First-principles data

Compound & Space group & Theory & Remark & Formation energy referenced to the Fmm2 phases of BN and BP [meV atom⁻¹] \\
\hline
B4P3N & Imm2 & r2SCAN-L & doubtful: it includes the strain energy of another functional's geometry & 176.2 \\